Simulation summary

When ordered CdSe0.75Te0.25 in Cm ((100) plane strained biaxially by +2.4%, remaining dimensions unchanged) is calculated with DFT-r2SCAN, the CBM effective mass is 0.09 m_0.
We ran DFT-HSE06 on HfSrBaS4 in Cmmm and found that its d_max from S to its first coordination shell is 2.568 Å.
When Sr2Co3Ag4 in Fmmm is calculated with DFT-HSE06 (remark: not the ground state), the net magnetization is 0.57 μB per atom.
We ran DFT-r2SCAN on AlNa2H5 in P4/mmm and found that its cell volume per atom is 11.9 Å3/atom.
When In2AgMnTe4 in I-42m is calculated with GAM, the N(E) within ~0.2 eV of EF is 0.417 states/eV per atom, the near-EF spin polarization is -34.75 % and the maximum local spin moment is 4.371 Bohr magnetons.
When C4H12Br4FeAs in F-43m is calculated with rVV10 (remark: without LO-TO splitting), the top zone-centre optical mode is 3072 cm-1.
When AlAuSiSe4 in I-4 is calculated with DFT-PBEsol, the elastic tensor component C13 is 33.96 GPa, the elastic tensor component C33 is 64.64 GPa, the elastic tensor component C44 is 29.41 GPa, the ν (Hill average) is 0.272, the isotropic aggregate VP is 3.560 km/s and the shear sound speed (polycrystalline) is 1.992 km/s.
We ran DFT-PBEsol on CsCrTe2 in R3m (at 0.5 GPa) and found that its cell volume per atom is 30.7 Å3/atom.
We ran DFT-r2SCAN on CuNi2Au4Co in P4mm (remark: doubtful) and found that its G_Hill is 34.59 GPa, its isotropic Young's modulus in the Voigt–Reuss–Hill (VRH) scheme is 96.88 GPa, its elastic tensor component C11 is 185.7 GPa, its elastic tensor component C12 is 147.9 GPa, its elastic tensor component C13 is 152.8 GPa and its elastic tensor component C33 is 179.0 GPa.
When Pt2TaSe3Te3 in Cm (under an applied pressure of 2 GPa) is calculated with HSE06+D3(BJ), the N(E) within ~0.2 eV of EF is 0.396 states/eV per atom.
We ran rigid-ion Morse (force field) on SrCu2O2 in I41/amd (+1% biaxial strain in the (100) plane) and found that its cell volume per atom is 13.9 Å3/atom.
When CaPb3Ge2O8 in C2 (-0.5% uniaxial strain along [010]) is calculated with DD-r2SCANH, the calculated smallest valence-to-conduction band gap at the same k-point is 4.916 eV.